* monoclinic H$_4$CoO$_2$Br$_2$ (C2/m), neutral O self-interstitial ($\mathrm{O_{i}}$), supercell size: 27 atoms: PBEsol+SOC total spin moment per cell 8.986 μB, maximum site-projected spin moment 2.508 μB, magnitude of the largest atomic orbital magnetic moment 0.205 μB
* monoclinic Mg$_2$Ac$_4$Ni$_2$O$_{11}$N (Pm), far configuration: BEEF-vdW total spin moment per cell 2 μB, maximum site-projected spin moment 0.524 μB
* orthorhombic magnesium sesquicarbide (Pnnm), Re incorporated on the Mg sublattice (ReMg), 1/16 substitution: DFT (r2SCAN) total spin moment per cell 1 μB
* monoclinic K$_2$AuCoO$_4$ (Pm), Ni incorporated on the Co sublattice (NiCo), 1/4 substitution: DFT (r2SCAN) total spin moment per cell 7 μB, maximum site-projected spin moment 1.627 μB
* ilmenite LN, Co incorporated on the Li sublattice (CoLi), Co doping level: 25%: v2-sregTM total spin moment per cell 2 μB, maximum site-projected spin moment 1.986 μB
* cubic silver tetracyanoborate (P$\bar{4}$3m), Cl incorporated on the C sublattice (ClC), Cl doping level: 3.57%: DFT-PBEsol total spin moment per cell 1 μB, maximum site-projected spin moment 0.546 μB
* monoclinic Ba$_2$SrCaS$_4$ (P2/m), P incorporated on the S sublattice (PS) (next to 3 Ba, 1 Ca and 2 Sr), 1/16 substitution: DFT (r2SCAN) total spin moment per cell 1 μB, maximum site-projected spin moment 0.638 μB
* cubic Ba$_2$CePtO$_6$ (Fm$\bar{3}$m), neutral Ce monovacancy (VCe), supercell size: 40 atoms: hybrid DFT (HSE06) (remark: doubtful) total spin moment per cell 4 μB
* trigonal NaCrSe$_2$ (P$\bar{3}$m1), Ni incorporated on the Cr sublattice (NiCr), 1/9 substitution: WC total spin moment per cell 25 μB, maximum site-projected spin moment 2.805 μB
* tetragonal Cr$_2$Ir$_9$Ni (P4/mmm), neutral Cr monovacancy (VCr), supercell size: 48 atoms: DFT-PBEsol (remark: doubtful) total spin moment per cell 1.115 μB
* tetragonal MgCdZn$_6$S$_8$ (P$\bar{4}$2m), neutral Zn monovacancy (VZn) (site 2 of 3), supercell size: 32 atoms: DFT (r2SCAN) (remark: doubtful: the moment doesn't fit the electron count, so bands are partly filled on this k-mesh) total spin moment per cell 1.551 μB, maximum site-projected spin moment 0.262 μB
* tetragonal Sc$_3$CoPd$_2$ (P4/mmm), Fe incorporated on the Co sublattice (FeCo), 1/4 substitution: DFT (r2SCAN) (remark: doubtful) total spin moment per cell 3.291 μB, maximum site-projected spin moment 1.690 μB
* sillimanite (Al2SiO5) (Pnma), Ge substituting for Al (6-fold site), 1 in 8: DFT (r2SCAN) (remark: doubtful) total spin moment per cell 0.500 μB, maximum site-projected spin moment 0.150 μB
* trigonal Cs$_2$NaVI$_6$ (P$\bar{3}$m1), neutral Na self-interstitial ($\mathrm{Na_{i}}$), supercell size: 30 atoms: hybrid DFT (HSE06) total spin moment per cell 7 μB, maximum site-projected spin moment 2.776 μB
* Ag5InF8 (I-4), neutral Ag vacancy (4-fold site), 28-atom cell: r2SCAN+D3(BJ)-ATM total spin moment per cell 1 μB, maximum site-projected spin moment 0.515 μB
* hexagonal GST-147 (P$\bar{3}$m1), Se incorporated on the Ge sublattice (SeGe), 1/4 substitution: r2SCAN+rVV10 (remark: doubtful) total spin moment per cell 0.222 μB, maximum site-projected spin moment 0.091 μB
* zircon-type hafnium orthosilicate, Al incorporated on the Si sublattice (AlSi), Al doping level: 25%: WC (remark: doubtful: the moment doesn't fit the electron count, so bands are partly filled on this k-mesh) total spin moment per cell 0.870 μB, maximum site-projected spin moment 0.098 μB
* Al3B2As5 (Cm), neutral As vacancy (next to 1 B), 30-atom cell: vdW-DF-cx total spin moment per cell 0.982 μB, maximum site-projected spin moment 0.265 μB
* K2SnSe3 (P-1), neutral K vacancy (6-fold site), 36-atom cell: DFT-PBEsol (remark: doubtful: the moment doesn't fit the electron count, so bands are partly filled on this k-mesh) total spin moment per cell 0.751 μB, maximum site-projected spin moment 0.118 μB
* tetragonal gallium sesquisulfide (I4$_1$md), Ge incorporated on the Ga sublattice (GeGa), Ge doping level: 6.25%: DFT-PBEsol total spin moment per cell 1 μB, maximum site-projected spin moment 0.176 μB
* wurtzite ZnTe (P63mc), Nb substituting for Zn, 1 in 18: r2SCAN+D3(BJ) total spin moment per cell 3 μB, maximum site-projected spin moment 1.969 μB
* Ni3V2O8 (Cmce), Ti substituting for V, 1 in 4: vdW-DF2 total spin moment per cell 11 μB, maximum site-projected spin moment 1.495 μB
* orthorhombic La$_3$CuO$_6$ (Cmc2$_1$), neutral La self-interstitial ($\mathrm{La_{i}}$), supercell size: 40 atoms: BEEF-vdW total spin moment per cell 5 μB, maximum site-projected spin moment 0.764 μB
* Rb3NaW2O8 (P-3m1), V substituting for W, 1 in 6: DFT (r2SCAN) total spin moment per cell 1 μB, maximum site-projected spin moment 0.386 μB
* MnPt$_3$O$_8$, neutral O monovacancy (VO) (next to 3 Pt) in a sheet, supercell size: 36 atoms: DFT-PBEsol (remark: not the ground state) total spin moment per cell 9 μB, maximum site-projected spin moment 2.594 μB
* hexagonal Y$_3$CoAlS$_7$ (P6$_3$), neutral Y monovacancy (VY), supercell size: 24 atoms: HLE17 (remark: doubtful: the moment doesn't fit the electron count, so bands are partly filled on this k-mesh) total spin moment per cell 0.883 μB, maximum site-projected spin moment 0.160 μB
* trigonal Ga$_6$N$_2$P$_3$As (P3m1), neutral N monovacancy (VN) (site 1 of 2), supercell size: 36 atoms: DFT (r2SCAN) (remark: doubtful) total spin moment per cell 0.372 μB, maximum site-projected spin moment 0.031 μB
* CrPd$_2$O$_6$, neutral Cr on the Pd site (CrPd) in a sheet, supercell size: 27 atoms: TPSS total spin moment per cell 8 μB, maximum site-projected spin moment 2.086 μB
* rhombohedral Sr$_3$NiPtO$_6$ (R$\bar{3}$c), neutral Sr monovacancy (VSr), supercell size: 44 atoms: r2SCAN+rVV10 total spin moment per cell 10 μB, maximum site-projected spin moment 1.866 μB
* orthorhombic ZnSiN2 (Pna21), Ru substituting for Zn, 12.5% Ru: r2SCAN+D3(BJ) total spin moment per cell 2 μB, maximum site-projected spin moment 1.228 μB
* orthorhombic PbGaBO$_4$ (Pnma), neutral B monovacancy (VB), supercell size: 28 atoms: SOGGA total spin moment per cell 3 μB, maximum site-projected spin moment 0.711 μB
* cubic indium(III) nitride, W incorporated on the In sublattice (WIn), 1/27 substitution: hybrid DFT (HSE06) (remark: doubtful) total spin moment per cell 0.000 μB, maximum site-projected spin moment 0.000 μB